NaLa₂FeO₆ [R3̄, no. 148] by MACE-MPA-0 (machine-learned potential) -> GH 25.27 GPa, Young's modulus (Voigt–Reuss–Hill average) 69.29 GPa, single-crystal elastic constant C11 135.2 GPa, single-crystal elastic constant C12 61.67 GPa, single-crystal elastic constant C13 57.94 GPa, single-crystal elastic constant C33 185.0 GPa
CuInSb [Fmmm, no. 69] by LDA (VWN) -> mean density of states in a window of roughly ±0.2 eV centred on EF 0.375 states/eV per atom
YAgGa₂Al [I4̄m2, no. 119] by DFT-r2SCAN -> average volume per atom 18.9 A^3/atom
RbScTe₂ [P6₃/mmc, no. 194], +1.6% biaxial strain in the (0001) plane by DFT-r2SCAN -> static relative permittivity 14.3
PdNi2Tl [P4/mmm] by AM05+SOC -> total magnetic moment per atom 0.17 μB/atom
LuSc₃GaN₅ [R3m, no. 160] by DFT-HSE06 -> calculated direct band gap 2.314 eV
Na₂CuAsS₄ [I4̄2m, no. 121] by HISS -> calculated energy band gap 2.70 eV
Ca3Fe2PbO9 [P-3m1], on the lattice of Ba3Fe2PbO9 by HSE12s -> calculated energy band gap 0.00 eV
Nb₂Si [I4/mcm, no. 140], on the lattice of Zr2Si by MS0 -> mean density of states in a window of roughly ±0.2 eV centred on EF 0.668 states/eV per atom
NiAs-type ScTe, +2% uniaxial strain along [1-100] by DFT-PBEsol -> min. optical phonon freq. at Γ (imag. as negative) 119.4 cm-1
BaSrHf₃Se₈ [Cm, no. 8] by DFT-HSE06 -> ΔEf -1.73 eV atom⁻¹
RbKAuAs [Amm2, no. 38] by DFT-PBEsol -> direction-averaged hole mass mh (harmonic mean) 1.356 m_0, GH 9.10 GPa, Young's modulus (Voigt–Reuss–Hill average) 23.88 GPa, relative total energy (P21/m phase taken as zero) 3.58 meV/atom, νH 0.312